At the r2SCAN level, CrMo7(01-11) (space group No. 166) shows a surface energy of 3.2 J/m2.
According to r2SCAN, Hg3Rh2Sc3(10-10) (space group No. 189) has a surface energy of 1.3 J/m2.
At the r2SCAN+rVV10 level, tetragonal thallium indium ditelluride(100) shows a surface energy of 0.3 J/m2.
At the r2SCAN level, BaCl5Y(111) (space group No. 15) (remark: perhaps lowered by a distortion) shows a surface energy of 0.3 J/m2.
At the r2SCAN+rVV10 level, the (010) surface of ThTaB4 (space group Cmmm) shows a surface energy of 2.6 J/m2.
According to r2SCAN, BaO11Zr5(100) (space group No. 14) has a surface energy of 1.1 J/m2.
At the r2SCAN level, the (010) surface of PbAl2S4 (space group Cccm) shows a surface energy of 0.2 J/m2.
According to r2SCAN, L21 GaNi2Ti(111) (no spin) has a surface energy of 2.2 J/m2.
According to r2SCAN+rVV10, Ge3Nb3Sc2(011) (space group No. 38) has a surface energy of 2.1 J/m2.
According to r2SCAN, half-Heusler NiSbSc(210) (no spin) has a surface energy of 1.6 J/m2.
At the r2SCAN level, BCaNi4(21-30) (space group No. 191) (no spin) shows a surface energy of 2.0 J/m2.
At the r2SCAN+rVV10 level, OsRhSc2(311) (space group No. 225) shows a surface energy of 2.6 J/m2.